Simulation summary

At the DFT-HSE06 level, MgMnGa4Se8 in P-4 shows an electronic dielectric constant of 6.00, a refractive index (RI) of 2.45, a double refraction of 0.042, a reflectance in the transparent region below the gap of 0.177 and an α_el of 51.9 Å³ per formula unit.
According to r2SCAN+U and HSE06, Sr4LaMn5O13 in Pm has an electronic dielectric constant of 4.97, an ionic permittivity of 14.3, a refractive index (RI) of 2.23, a double refraction of 0.021, a reflectance in the transparent region below the gap of 0.145 and an α_el of 39.2 Å³ per formula unit.
According to DFT-HSE06, Ca3Si8P14 in P2_1/c has an electronic dielectric constant of 9.17, a refractive index (RI) of 3.03, a double refraction of 0.114, a reflectance in the transparent region below the gap of 0.254 and an α_el of 90.1 Å³ per formula unit.
According to DFT-HSE06, ZrNb3O6 in R-3 has an electronic dielectric constant of 5.82, a refractive index (RI) of 2.41, a double refraction of 0.030, a reflectance in the transparent region below the gap of 0.171 and an α_el of 20.7 Å³ per formula unit.
At the DFT-HSE06 level, MnHf(SO4)3 in R3c shows an electronic dielectric constant of 2.46, a refractive index (RI) of 1.57, a double refraction of 0.002, a reflectance in the transparent region below the gap of 0.049 and an α_el of 20.2 Å³ per formula unit.
At the r2SCAN+U and HSE06 level, Sr3MnSi2O8 in P-3m1 (remark: has imaginary modes) shows an electronic dielectric constant of 3.10, a refractive index (RI) of 1.76, a double refraction of 0.046, a reflectance in the transparent region below the gap of 0.076, an α_el of 18.1 Å³ per formula unit and a maximum polar-mode LO frequency ω_LO of 1120 cm^-1.
According to r2SCAN+U and HSE06, LiLa4NiO8 in Cmmm has an electronic dielectric constant of 4.70, an ionic permittivity of 30.5, a refractive index (RI) of 2.17, a double refraction of 0.079, a reflectance in the transparent region below the gap of 0.136 and an α_el of 24.0 Å³ per formula unit.
At the DFT-r2SCAN level, CdZn3Se4 in P-43m shows an electronic dielectric constant of 6.46, an ionic permittivity of 3.28, a refractive index (RI) of 2.54, a double refraction of 0.000, a reflectance in the transparent region below the gap of 0.189 and an α_el of 29.8 Å³ per formula unit.
According to r2SCAN and r2SCAN+rVV10, Sb2SeS2 in R-3m has an electronic dielectric constant of 17.4, an ionic permittivity of 176, a refractive index (RI) of 4.17, a double refraction of 1.339, a reflectance in the transparent region below the gap of 0.376 and an α_el of 25.5 Å³ per formula unit.
At the DFT-HSE06 level, Cr3RhS6 in R-3 shows an electronic dielectric constant of 11.9, a refractive index (RI) of 3.45, a double refraction of 0.189, a reflectance in the transparent region below the gap of 0.303 and an α_el of 32.0 Å³ per formula unit.
At the DFT-r2SCAN level, KNOF2 in Pnma shows an electronic dielectric constant of 2.26, an ionic permittivity of 3.48, a refractive index (RI) of 1.50, a double refraction of 0.097, a reflectance in the transparent region below the gap of 0.040 and an α_el of 5.54 Å³ per formula unit.
According to DFT-r2SCAN, CaIn2O4 in Cmcm has an electronic dielectric constant of 4.24, an ionic permittivity of 13.7, a refractive index (RI) of 2.06, a double refraction of 0.052, a reflectance in the transparent region below the gap of 0.120 and an α_el of 11.0 Å³ per formula unit.
At the DFT-HSE06 level, HgCN2 in P21/c shows an electronic dielectric constant of 4.24, a refractive index (RI) of 2.06, a double refraction of 0.676, a reflectance in the transparent region below the gap of 0.120 and an α_el of 7.44 Å³ per formula unit.
According to DFT-HSE06, Co(VO)2(PO4)2 in P2_1/c has an electronic dielectric constant of 3.68, a refractive index (RI) of 1.92, a double refraction of 0.162, a reflectance in the transparent region below the gap of 0.099 and an α_el of 19.1 Å³ per formula unit.
At the r2SCAN+U and HSE06 level, V2SiO4 in Pnma shows an electronic dielectric constant of 3.54, an ionic permittivity of 2.69, a refractive index (RI) of 1.88, a double refraction of 0.045, a reflectance in the transparent region below the gap of 0.094 and an α_el of 8.48 Å³ per formula unit.
According to DFT-r2SCAN, TaCoGe in F-43m has an electronic dielectric constant of 18.2, an ionic permittivity of 9.23, a refractive index (RI) of 4.27, a double refraction of 0.000, a reflectance in the transparent region below the gap of 0.385 and an α_el of 9.23 Å³ per formula unit.